First-principles data

G0W0@ωB97X-D3(BJ)//ωB97X-D3(BJ) run on gaseous AcOMe, name: methyl acetate (remark: not checked against measurements) finished: binding energy of occupied level 11 counted down from the HOMO, degenerate levels counted once = 23.2 eV, binding energy of occupied level 12 counted down from the HOMO, degenerate levels counted once = 24.9 eV, binding energy of occupied level 13 counted down from the HOMO, degenerate levels counted once = 31.5 eV, binding energy of occupied level 14 counted down from the HOMO, degenerate levels counted once = 34.0 eV